{"formula": "KLiBiF6", "sg": "P-31c", "xc": "DFT (r2SCAN)", "m_e* [m0]": 9.10}
{"formula": "EuMgRuH6", "sg": "F-43m", "xc": "r2SCAN+U", "mean-field estimate of the ordering temperature [K]": 18, "paramagnetic Curie temperature θ_p [K]": 18}
{"formula": "Ba5In4Te4S7", "sg": "Imm2", "case": "free holes", "xc": "r2SCAN + spin-orbit coupling", "maximum PF/τ at 300 K [×10¹⁰ W/(m K² s)]": 3.1, "maximum PF/τ at 600 K [×10¹⁰ W/(m K² s)]": 5.6, "maximum PF/τ at 900 K [×10¹⁰ W/(m K² s)]": 7.7}
{"formula": "Ba2ZnSbP", "sg": "P21/m", "xc": "r2SCAN + spin-orbit coupling", "remark": "The undoped crystal's own electrons and holes change the coefficient by 10 μV/K or more up to 10¹⁸ per cm³ at 600 K and up to 10¹⁹ at 900 K, and the second set's often at heavier doping and lower temperature too. Those values hang on the gap, and on giving electrons and holes the same relaxation time. r2SCAN usually makes a gap too narrow. HSE06 gives these bands a gap of 0.92 eV", "intrinsic S at T = 300 K (DOS scattering model) [μV K⁻¹]": 1009}
{"formula": "melt-quenched amorphous W25O75", "case": "Cr_W defect, mean over sites", "xc": "hybrid DFT (HSE06)", "remark": "this method missed its lab check; a learned potential made the glass; only 3 of 6 sites gave a value", "vertical defect level above E_v, charge state -2 to -3 [eV]": 3.77, "E_CBM − ε_vert(-2→-3) [eV]": -0.03}
{"formula": "ordered Zr0.5Ti0.5Ir", "sg": "P4/mmm", "case": "iridium-193 Mössbauer spectra", "xc": "DFT (r2SCAN)", "Ir quadrupole splitting [mm/s]": -1.36, "principal EFG component V_zz at the Ir site [×10²¹ V/m²]": -8.80, "EFG asymmetry (Ir)": 0.00}
{"formula": "BaB2Se6", "sg": "Cmce", "xc": "r2SCAN + spin-orbit coupling", "Seebeck coefficient S of the undoped material at 900 K [μV K⁻¹]": 82}
{"formula": "I4/mcm Mo5Si3(100) deposited on Fd-3m ZnAl2S4(100)", "xc": "r2SCAN+rVV10 with HSE06 band edges", "remark": "this method failed a lab check: a barrier's change between two metals on one substrate", "n-type Schottky barrier [eV]": 1.14, "p-type Schottky barrier [eV]": 2.27}
{"formula": "Sc2RuIrGa4", "sg": "Amm2", "xc": "DFT (r2SCAN)", "EFG asymmetry (Ru)": 0.37, "principal EFG component V_zz at the Ir site [×10²¹ V/m²]": 18.5, "EFG asymmetry (Ir)": 0.33}
{"formula": "Ba2V2O7 (barium pyrovanadate)", "sg": "P-1", "case": "free holes", "xc": "r2SCAN + spin-orbit coupling", "remark": "The holes are so heavy that they may hop rather than move in bands, which the calculation assumes", "maximum PF/τ at 300 K [×10¹⁰ W/(m K² s)]": 2.3, "maximum PF/τ at 600 K [×10¹⁰ W/(m K² s)]": 2.2}
{"formula": "Rb2AcUSe4", "sg": "P2/m", "xc": "r2SCAN+rVV10", "U atomic magnetic moment μ(U) [μB]": 2.72}
{"formula": "CsTi3F9", "sg": "C2/m", "xc": "DFT (r2SCAN)", "spin-wave exchange stiffness D [meV Å²]": 174, "exchange stiffness constant [pJ/m]": 1.4}
{"formula": "1T-vanadium(II) chloride", "xc": "r2SCAN + spin-orbit coupling", "orbital moment of V with magnetisation in the [−0.05 −0.10 1] direction [μB]": -0.022, "orbital moment of V with magnetisation in the [0.50 1 0.03] direction [μB]": -0.022}
{"formula": "a-Nb0.7La0.3O2.2 gate dielectric on AlGaAs2", "xc": "DFT (r2SCAN)", "remark": "a learned potential made the glass; this method failed its lab check", "dielectric film density [g/cm3]": 4.814, "gate dielectric optical permittivity ε_opt": 4.197}
{"formula": "Hf3GeO8", "sg": "P-43m", "case": "Nb_Hf defect, in the growth that favours it most", "xc": "r2SCAN with HSE06 band edges", "formation energy for E_F in the middle of the band gap [eV]": 0.05}
{"formula": "Zr3Ir2AuAl3", "sg": "P-62m", "case": "gold-197 Mössbauer spectra", "xc": "DFT (r2SCAN)", "Au quadrupole splitting [mm/s]": 2.62, "principal EFG component V_zz at the Au site [×10²¹ V/m²]": 24.7, "EFG asymmetry (Au)": 0.00}
{"formula": "Sr2MgAsP", "sg": "Cmc21", "xc": "HSE06 + spin-orbit coupling", "undoped b-axis Seebeck coefficient at 900 K [μV K⁻¹]": -211}
{"formula": "Ta5Mo4Co", "sg": "P4/mmm", "xc": "DFT (r2SCAN)", "universal anisotropy": 0.62}
{"formula": "SrSbS2F", "sg": "P-1", "case": "Cl_S defect, site 2i at 0.22 0.96 0.19, in the growth that favours it most", "xc": "r2SCAN+rVV10 with HSE06 band edges", "remark": "further charges may be stable", "formation energy for E_F in the middle of the band gap [eV]": 0.08}
{"formula": "Mn2Co3Zn3", "sg": "Pmmm", "xc": "r2SCAN + spin-orbit coupling", "m_orb(Mn) for M ∥ a [μB]": 0.017, "Mn orbital moment for magnetization along the b axis [μB]": 0.014}
{"formula": "Rh2AuGa", "sg": "P4/mmm", "xc": "DFT (r2SCAN)", "principal EFG component V_zz at the Au site [×10²¹ V/m²]": 2.50, "EFG asymmetry (Au)": 0.00, "absolute value of the nuclear quadrupole coupling constant of gold [MHz]": 33.0, "highest pure quadrupole resonance frequency of gold [MHz]": 16.5}
{"formula": "La5Ni", "sg": "Cmcm", "xc": "DFT (r2SCAN)", "average volume of lanthanum atoms by Bader partitioning [Å³]": 34.3, "average volume of nickel atoms by Bader partitioning [Å³]": 25.0}
{"formula": "FeRhIrPd", "sg": "P4mm", "xc": "DFT (r2SCAN)", "absolute value of the nuclear quadrupole coupling constant of iridium [MHz]": 45.5, "highest pure quadrupole resonance frequency of iridium [MHz]": 22.7}
{"formula": "La3AuN", "sg": "Ima2", "case": "gold-197 Mössbauer spectra", "xc": "r2SCAN+rVV10", "Au quadrupole splitting [mm/s]": -0.60, "principal EFG component V_zz at the Au site [×10²¹ V/m²]": -5.52, "EFG asymmetry (Au)": 0.39}